Computed values

Calculations on neutral Nᵢ in Pt₃PdSi₄ in Pm (32-atom cell, chemical potentials of the pure elements) with MACE-MPA-0 (machine-learned potential) yield a defect formation enthalpy ΔH_f of 0.61 eV.
Calculations on neutral Gaᵢ in InGa₃Sb₄ in Amm2 (32-atom cell, chemical potentials of the pure elements) with r2SCAN (remark: doubtful) yield a defect formation enthalpy ΔH_f of 1.80 eV.
Calculations on neutral Snᵢ in Sn₂S₃Se in P3m1 (24-atom cell, chemical potentials of the pure elements) with PET-OMat-S+D3(BJ) (machine-learned potential) yield a defect formation enthalpy ΔH_f of 0.28 eV.
With PET-OMat-S (machine-learned potential), we obtain for neutral V_Ti in C54-TiSi₂ (36-atom simulation cell, Ti-rich chemical potentials) a defect formation enthalpy ΔH_f of 3.74 eV.